DFT results

## Li2MnFeO4 (space group I-4m2), -2% uniaxial strain along [110]
PET-OMat-S (machine-learned potential) results
volume: 9.2 Å³/atom